Calculated properties

NaAgP2O6 (space group C2/c) by HSE → calculated band gap Eg 4.61 eV
rhombohedral Pu2H4Se (space group #166) by r²SCAN → largest sphere-integrated spin magnetic moment 4.24 μ_B